Task: estimate the LAK on r²SCAN geometries result for an O atom (bonded to 1 In and 2 Ga at 1.84 to 2.19 Å) in amorphous In-Ga-Zn oxide (In:Ga:Zn = 1:4:1) (defect-free, quenched sample 4) (remark: such values missed their lab check; a learned potential made the glass).
Answer: ¹⁷O quadrupolar coupling constant C_Q 4.47 MHz

Q: What does LAK on r²SCAN geometries give for an O atom (bonded to 3 Ga at 1.80 to 2.00 Å) in amorphous Ga-Zn-O with Ga:Zn = 2:1 (melt-quench model no. 5, without defects) (remark: such values missed their lab check; a learned potential made the glass)?
A: The ¹⁷O quadrupolar coupling constant C_Q is 4.71 MHz.

Task: estimate the DFT-r2SCAN result for an O atom (bonded to 2 In and 1 Ga; 2.50 Å from the defect) at interstitial H (charge -1; as a hydroxyl; nearest metals In at 2.5 Å, Ga at 2.7 Å, In at 2.8 Å, In at 2.8 Å and In at 3.1 Å) in amorphous In-Ga-O with In:Ga = 3:1 (remark: such values missed their lab check; a learned potential made the glass; metals trap two of the electrons, and in HSE06 such forms are almost never as stable as charge +1).
Answer: ¹⁷O quadrupolar coupling constant C_Q 4.20 MHz and quadrupole asymmetry parameter η 0.26

Q: What does HSE06 on r²SCAN geometries give for an O atom (bonded to 1 In, 1 Ga and 1 Zn; 3.19 Å from the defect) at an O vacancy (charge +2; the missing O was bonded to 1 In, 1 Ga and 2 Zn; nearest metals In at 2.2 Å, Zn at 2.3 Å, Ga at 2.5 Å, Zn at 2.6 Å and In at 3.6 Å) in amorphous InGaZnO_x (In/Ga/Zn molar ratio 3/2/1) (remark: such values missed their lab check; a learned potential made the glass; includes a lasting rearrangement of the glass; the sign means little, as η is near 1)?
A: The ¹⁷O quadrupolar coupling constant C_Q is 5.01 MHz.

Task: estimate the LAK on r²SCAN geometries result for an O atom (bonded to 4 In; 2.81 Å from the defect) at an O vacancy (charge +2; the missing O was bonded to 4 In; nearest metals In at 1.8 Å, In at 2.3 Å, In at 2.5 Å, In at 2.8 Å and Ga at 3.5 Å) in amorphous In-Ga-O with In:Ga = 2:1 (remark: such values missed their lab check; a learned potential made the glass; includes a lasting rearrangement of the glass).
Answer: ¹⁷O quadrupolar coupling constant C_Q 4.13 MHz

Q: What does DFT-r2SCAN give for an O atom (bonded to 3 In and 1 Ga; 3.07 Å from the defect) at interstitial H (charge -1; as H on metal; nearest metals Ga at 1.5 Å, Ga at 2.7 Å, Ga at 2.9 Å, In at 3.2 Å and Ga at 3.3 Å) in amorphous In-Ga-O with In:Ga = 1:5 (remark: such values missed their lab check; a learned potential made the glass; usually not the lowest form at this charge; includes a lasting rearrangement of the glass; the sign means little, as η is near 1)?
A: The ¹⁷O quadrupolar coupling constant C_Q is 1.43 MHz and the quadrupole asymmetry parameter η is 0.96.

Q: What does LAK on r²SCAN geometries give for an O atom (bonded to 3 In and 1 Zn at 2.07 to 2.37 Å) in amorphous In-Zn-O with In:Zn = 2:1 (melt-quench model no. 8, without defects) (remark: such values missed their lab check; a learned potential made the glass)?
A: The ¹⁷O quadrupolar coupling constant C_Q is -2.43 MHz.

Q: What does DFT-r2SCAN give for an O atom (bonded to 1 In, 1 Ga and 1 Zn; 2.93 Å from the defect) at an O vacancy holding one H (charge -1; as H on metal; the missing O was bonded to 2 In, 1 Ga and 1 Zn; nearest metals In at 1.8 Å, In at 2.2 Å, Ga at 2.4 Å, Zn at 2.8 Å and Zn at 3.4 Å) in amorphous InGaZnO_x (In/Ga/Zn molar ratio 2/1/3) (remark: such values missed their lab check; a learned potential made the glass; it may ionize in a larger cell; metals trap two of the electrons, and in HSE06 such forms are almost never as stable as charge +1; includes a lasting rearrangement of the glass)?
A: The ¹⁷O quadrupolar coupling constant C_Q is 4.65 MHz and the quadrupole asymmetry parameter η is 0.11.

Q: What does HSE06 on r²SCAN geometries give for an O atom (bonded to 2 In, 1 Ga and 1 Zn; 2.79 Å from the defect) at an O vacancy with one H 2.3 Å away (charge -1; as H on metal; the missing O was bonded to 1 In, 1 Ga and 1 Zn; the metals nearest to the vacant site are Ga at 1.6 Å, In at 1.8 Å, Zn at 2.6 Å, Zn at 2.9 Å and Ga at 3.4 Å) in amorphous InGaZnO_x (In/Ga/Zn molar ratio 2/1/1) (remark: such values missed their lab check; a learned potential made the glass; metals trap two of the electrons, and in HSE06 such forms are almost never as stable as charge +1)?
A: The ¹⁷O quadrupolar coupling constant C_Q is 2.60 MHz.

Q: What does DFT-r2SCAN give for an O atom (bonded to 3 Ga; 3.18 Å from the defect) at interstitial H (charge -1; as a hydroxyl; nearest metals Ga at 2.4 Å, Ga at 2.5 Å, Ga at 2.9 Å, Ga at 3.0 Å and Ga at 3.2 Å) in amorphous Ga-Zn oxide (Ga:Zn = 5:1) (remark: such values missed their lab check; a learned potential made the glass; metals trap two of the electrons; includes a lasting rearrangement of the glass)?
A: The ¹⁷O quadrupolar coupling constant C_Q is 5.29 MHz and the quadrupole asymmetry parameter η is 0.41.

Q: What does LAK on r²SCAN geometries give for an O atom (bonded to 1 In, 1 Ga and 2 Zn; 3.09 Å from the defect) at an O vacancy (charge 0; the missing O was bonded to 2 In and 2 Zn; nearest metals Zn at 1.6 Å, In at 1.9 Å, In at 2.4 Å, Zn at 2.6 Å and Ga at 3.3 Å) in amorphous InGaZnO_x (In/Ga/Zn molar ratio 1/1/2) (remark: such values missed their lab check; a learned potential made the glass)?
A: The ¹⁷O quadrupolar coupling constant C_Q is -1.70 MHz.

Q: What does LAK on r²SCAN geometries give for an O atom (bonded to 4 Zn; 2.19 Å from the defect) at an O vacancy with one H 3.6 Å away (charge -1; as H on metal; the missing O was bonded to 4 Zn; the metals nearest to the vacant site are Zn at 1.6 Å, In at 1.6 Å, Zn at 1.9 Å, Zn at 3.3 Å and Zn at 3.5 Å) in amorphous InGaZnO_x (In/Ga/Zn molar ratio 1/3/6) (remark: such values missed their lab check; a learned potential made the glass; metals trap two of the electrons, and in HSE06 such forms are almost never as stable as charge +1)?
A: The ¹⁷O quadrupolar coupling constant C_Q is 3.63 MHz.